Calculated properties

Within PET-OMAD-S (machine-learned potential), HgZn3Se3Te (Pmm2) is found to have a Hill shear modulus of 22.70 GPa, a VRH-averaged elastic modulus E of 59.96 GPa, a Voigt-Reuss-Hill Poisson ratio ν_VRH of 0.321, a longitudinal sound velocity vl (polycrystalline) of 3.707 km/s, a polycrystalline shear wave velocity of 1.905 km/s and a Debye temperature from elastic wave velocities of 216.5 K.
Mg2SnGeP4 (I-4) was studied in PET-MAD-S 1.6 (machine-learned potential), where its Hill shear modulus equals 29.30 GPa, its VRH-averaged elastic modulus E equals 76.01 GPa, its elastic modulus C11 equals 91.93 GPa, its elastic modulus C12 equals 47.78 GPa, its elastic modulus C13 equals 51.10 GPa and its elastic modulus C33 equals 78.70 GPa.
Within PET-MAD-S 1.6 (machine-learned potential), Ga3AlP2Bi2 (P3m1) is found to have a Hill shear modulus of 30.83 GPa, a VRH-averaged elastic modulus E of 77.99 GPa, an elastic modulus C11 of 96.55 GPa, an elastic modulus C12 of 38.62 GPa, an elastic modulus C13 of 26.45 GPa and an elastic modulus C33 of 122.4 GPa.
Within PBEsol, CaPbWO6 (P312) is found to have a Hill shear modulus of 34.78 GPa, a VRH-averaged elastic modulus E of 92.55 GPa, an elastic modulus C11 of 192.7 GPa, an elastic modulus C12 of 118.8 GPa and an elastic modulus C13 of 51.57 GPa.
CuAgHgSiSeTe3 (P1) was studied in PET-OMAD-S (machine-learned potential), where its Hill shear modulus equals 16.38 GPa, its VRH-averaged elastic modulus E equals 44.21 GPa, its Voigt-Reuss-Hill Poisson ratio ν_VRH equals 0.349, its longitudinal sound velocity vl (polycrystalline) equals 3.299 km/s, its polycrystalline shear wave velocity equals 1.588 km/s and its Debye temperature from elastic wave velocities equals 176.0 K.
Within PET-OMAD-S (machine-learned potential), CsNa2ScCl6 (R3) is found to have a Hill shear modulus of 7.74 GPa, a VRH-averaged elastic modulus E of 20.00 GPa, an elastic modulus C11 of 25.06 GPa, an elastic modulus C12 of 10.66 GPa, an elastic modulus C13 of 10.28 GPa and an elastic modulus C33 of 31.89 GPa.
Within LDA, TiMnIrSn (F-43m) is found to have a Hill shear modulus of 102.7 GPa, a VRH-averaged elastic modulus E of 269.1 GPa, an elastic modulus C11 of 362.4 GPa, an elastic modulus C12 of 173.3 GPa, an elastic modulus C44 of 108.5 GPa and a Voigt-Reuss-Hill Poisson ratio ν_VRH of 0.310.
SrPtGa (P63/mmc) was studied in SevenNet-l3i5 (machine-learned potential), where its Hill shear modulus equals 14.40 GPa, its VRH-averaged elastic modulus E equals 40.06 GPa, its elastic modulus C11 equals 96.03 GPa, its elastic modulus C12 equals 76.97 GPa, its elastic modulus C13 equals 44.57 GPa and its elastic modulus C33 equals 62.50 GPa.